Simulation summary

Crystal, Space group, System, Method, Remark, Result
monoclinic Ga2 Sc1 Se6 Y3, Cm, -, DFT (r2SCAN), -, "D(E) averaged from about 0.4 eV below to about 0.4 eV above EF 0.467 states/eV per atom; VRH shear modulus G 29.82 GPa; Young's modulus (Voigt–Reuss–Hill average) 75.44 GPa; energy of mixing ΔE_mix (reference states: YScSe₂ and YGaSe₂, both in space group R3m) 29.80 meV per atom; Poisson's ratio (Voigt–Reuss–Hill average) 0.265; polycrystalline longitudinal elastic wave velocity vl 4.206 km s⁻¹"
monoclinic Ca1 Hf1 P4 Y2, P2/m, "Nb_Hf, 1/4 substitution", DFT (r2SCAN), -, lattice constant a 6.765 Å; b lattice parameter 3.927 Å; c lattice constant 6.860 Å; ⟨d⟩ from the doped site to its 6 NNs 2.646 Å; volume change per atom -0.934 %
(0 0 1) tetragonal Al2 Au1 Cu3 surface, I4₁/amd, t_film = 17.2 Å, BLYP, doubtful: it includes the strain energy of another functional's geometry, surface energy σ 1.2 J m⁻²
(1 1 0) cubic Al1 Co1 Ir1 Mn1 surface, F4̄3m, t_film = 4.1 Å, PBEsol+DMFT, -, theoretical band gap Eg 0.0 eV
(1 1 0) tetragonal Cu1 Ni1 Pd1 surface, I4mm, t_film = 5.6 Å, DFT (PBEsol), -, D(E) averaged from about 0.2 eV below to about 0.2 eV above EF 1.557 states/eV per atom; near-EF spin polarization -71.96 %; largest single-site spin moment (m_max) 0.704 μ_B
tetragonal Sc1 Zn2 Zr1, P4/mmm, "neutral Sc_Zn, supercell of 32 atoms", DFT (r2SCAN), doubtful: the result may have an error that comes from the set-up or the analysis, mean outward relaxation of the nearest neighbours around the defect 0.008 Å
(1 1 0) monoclinic Ge1 Sc4 Te4 surface, C2/m, t_film = 7.6 Å, hybrid DFT (HSE06), -, "theoretical direct gap Eg,dir 1.157 eV"
tetragonal ordered Ga₀.₆₂₅Al₀.₃₇₅As, P4̄m2, -, hybrid DFT (HSE06), -, theoretical width of the largest electronic gap close to EF 1.812 eV; theoretical energy of the lowest unoccupied state relative to the highest occupied state 1.812 eV
LiNbO2, P63/mmc, "Sn substituting for Nb, 1 in 8", SCAN+rVV10, "doubtful: the moment doesn't fit the electron count, so bands are partly filled on this k-mesh", net μ_spin per cell 0.874 μ_B; largest single-site spin moment (m_max) 0.087 μ_B
GeGaSbSe, P3m1, "sheet, 2 layers", rVV10, doubtful, E_vac − E_VBM 5.3 eV
(112̄0) rhombohedral Fe1 La2 O6 Pd1 surface, R3̄, t_film = 8.5 Å, HISS, not the ground state, largest single-site spin moment (m_max) 3.637 μ_B
(112̄0) trigonal H6 Mn1 Na1 Rb2 surface, P3̄m1, t_film = 11.9 Å, revTPSS, doubtful: it includes the strain energy of another functional's geometry, surface energy σ 0.2 J m⁻²
orthorhombic Au1 Ga1 Zr1, Pnma, "Pb_Ga, 1/8 substitution", DFT (r2SCAN), -, lattice constant a 6.803 Å; b lattice parameter 4.122 Å; c lattice constant 7.938 Å; ⟨d⟩ from the doped site to its 9 NNs 2.908 Å; volume change per atom 2.922 %
monoclinic ordered GeS₀.₁₂₅Se₀.₈₇₅, Pm, "As_Se (site 3 of 5), 1/14 substitution", DFT (LDA), -, substitutional energy 1.1 eV
(101̄1) hexagonal Sn1 V1 surface, P6/mmm, t_film = 7.6 Å, r²SCAN+SOC, doubtful: it includes the strain energy of another functional's geometry, surface energy σ 1.7 J m⁻²
Tl2ZnF4, I4/mmm, "(100) surface, 10.3 Å film", HISS, -, theoretical band gap Eg 4.7 eV